## diamond-cubic Ge (Fd-3m), hydrogen-vacancy pair (H_{i}–V_{Ge}), defect charge -1, lattice constants taken from experiment
DFT-r2SCAN results
remark: the ground state's spin is unsure
Bader charge on a single Ge atom at 2.1 Å from the defect centre: 0.25 e
Bader charge on a single Ge atom at 2.2 Å from the defect centre: 0.04 e
mean QTAIM charge q(Ge) of 2 atoms 2.4 Å from the centre of the defect: 0.07 e
mean QTAIM charge q(Ge) of 2 atoms 3.6 Å from the centre of the defect: -0.01 e
Bader charge on a single Ge atom at 3.7 Å from the defect centre: -0.01 e
mean QTAIM charge q(Ge) of 2 atoms 3.8 Å from the centre of the defect: 0.01 e